Simulation summary

Zr₃IrRhAuZn₃ (space group P3) by v2-sregTM -> density of states within about 0.4 eV of the Fermi level 0.608 states/eV per atom
(001)-oriented Sr₃MgIn surface (space group Cmcm), thickness t = 5.8 Å by HISS -> density of states within about 0.2 eV of the Fermi level 0.657 states/eV per atom
Mg2NiAu4 (space group I4/mmm), neutral Ni vacancy, 28-atom cell, from the pure elements by HSE06 (remark: doubtful: it includes the strain energy of another functional's geometry) -> formation energy 1.07 eV
BaRhO6I (space group P312), (11-20) surface, 10.5 Å film by mBEEF (remark: doubtful: it includes the strain energy of another functional's geometry) -> surface energy 0.93 J/m2
(001)-oriented LiPoO₂Br surface (space group P2₁/m), thickness t = 7.2 Å by HSE06 -> mean distance to the nearest neighbour 2.121 Å, distance between the film's outermost nuclei 5.816 Å, shortest distance between two atoms 1.910 Å
TiPdNiAl (space group F-43m), (110) surface, 10.6 Å film by HSE06 (remark: doubtful: it includes the strain energy of another functional's geometry) -> surface energy 1.69 J/m2
Na2CdGeSe4 (space group I-4) by HSE06 -> calculated widest gap near the Fermi level 2.563 eV, calculated gap between filled and empty levels 2.563 eV
(101̄0)-oriented LuIrSn surface (space group P6̄2m), thickness t = 19.3 Å by optB88-vdW -> work function 3.92 eV
ZrSn₂S₄Se₂ (space group C2/m), ultrathin sheet, 2 layers thick by PET-MAD-S 1.6+D3(BJ) (machine-learned potential) -> cleavage energy 0.32 J/m2
Ba₂Si (space group Pnma), P(Si) center, on 1 of 8 sublattice sites by rev-vdW-DF2 -> calculated gap between filled and empty levels 0.000 eV
(110)-oriented CuIn₂Sn₂ surface (space group C2/c), thickness t = 11.2 Å by vdW-DF3-opt2 (remark: doubtful) -> density of states within about 0.2 eV of the Fermi level 0.417 states/eV per atom
Zr₄TiO₅ (space group C2/m) by PBEsol (remark: doubtful: the average over energy may be far from the value at the Fermi level itself, and can even change the other way) -> density of states within about 0.4 eV of the Fermi level 0.392 states/eV per atom
KLaFe2O6 (space group P4/mmm), neutral La vacancy, 40-atom cell by PBEsol (remark: doubtful) -> net spin moment of the cell 26.33 μB
MgCo₂P₂ (space group Fmmm) by HSE06 -> calculated band gap 0.00 eV
Tc₂P₃, (100)-oriented slab, ~10 Å thick by optB86b-vdW -> density of states within about 0.2 eV of the Fermi level 0.521 states/eV per atom
MnSe (space group P4/nmm), Bi(Mn) center, on 1 of 16 sublattice sites by rVV10 -> substitution energy 2.37 eV
Li₂ClBr (space group I4̄2d), I(Cl) center, on 1 of 8 sublattice sites by r2SCAN -> lattice constant a 5.721 Å, lattice constant c 11.31 Å, mean distance from the doped site to its 4 nearest neighbours 2.690 Å, change in volume per atom 3.290 %
VMoNbS6, neutral S vacancy (next to 1 Nb and 2 V) in a sheet, 27-atom cell by LDA (remark: doubtful) -> work function 5.88 eV
Mg3BN3 (space group P4/mmm), (110) surface, 10.9 Å film by r2SCAN -> calculated band gap 0.86 eV
α-FeSi₂ by PBEsol -> density of states within about 0.2 eV of the Fermi level 0.398 states/eV per atom, mean Fermi velocity 2.360 10⁵ m/s
(010)-oriented IrF₄ surface (space group Fdd2), thickness t = 11.9 Å by r2SCAN -> ionization potential 7.44 eV
(112̄0)-oriented SrYAu₂Zn₂ surface (space group P3̄m1), thickness t = 9.1 Å by HSEsol (remark: doubtful: it includes the strain energy of another functional's geometry) -> surface energy 1.08 J/m2
(112̄0)-oriented InAl₃P₂Sb₂ surface (space group R3m), thickness t = 6.3 Å by r²SCAN+SOC (remark: doubtful: it includes the strain energy of another functional's geometry) -> surface energy 0.69 J/m2
(110)-oriented Ti₂CoZn surface (space group P4/mmm), thickness t = 6.3 Å by PBEsol+DMFT -> largest lasting moment of a d shell in the paramagnet 0.670 μB, largest instantaneous moment of a d shell 1.725 μB, mass enhancement of the quasiparticles 1.488